First-principles data

| Compound | Case | Functional | Remark | Result |
|---|---|---|---|---|
| an N dangling bond (backed by two Si) with Se in place of the N near the interface of Si3N4 on the polar faces of Al0.25Ga0.75N | 1.8 Å into the amorphous Si3N4 from interface 2, the N face, (000-1), of Al0.25Ga0.75N against Si3N4 | r2SCAN meta-GGA | one site in one model; one charge is only metastable; the glass itself may hold the carrier; the same calculation in HSE06 missed its lab check | Fermi level position above the Al0.25Ga0.75N VBM where the stable charge state changes between +2 and +1 0.01 eV |
| O_i near the Al2O3/Al0.25Ga0.75N(0001) interface | 0.9 Å into the amorphous Al2O3 from interface 1, the Ga face, (0001), of Al0.25Ga0.75N against Al2O3, bonded to 3 Al at charge +1, bonded to 3 Al at charge -2 | HISS | one site in one model; the defect moves or rebonds away from this site; its depth differs with its charge; the same calculation in HSE06 missed its lab check | Fermi level position above the Al0.25Ga0.75N VBM where the stable charge state changes between +1 and 0 0.72 eV |
| Al vacancy close to the SiO2/Al0.25Ga0.75N interface for the two polar orientations of Al0.25Ga0.75N | 5.9 Å into the Al0.25Ga0.75N from interface 1, the metal face, (0001), of Al0.25Ga0.75N against SiO2, at a site bonded to 4 N | HSE06 hybrid DFT | one site in one model; the defect moves or rebonds away from this site; includes a wider rearrangement of the stack; not converged with the cell's size; an unsure charge correction; this method missed its lab check | Fermi level position above the Al0.25Ga0.75N VBM where the stable charge state changes between +4 and +3 0.20 eV; trap depth below the Al0.25Ga0.75N conduction band edge, +4/+3 transition 3.52 eV; (+4/+3) charge transition level above the VBM of amorphous SiO2 1.10 eV; trap depth below the conduction band of amorphous SiO2, +4/+3 transition 6.37 eV |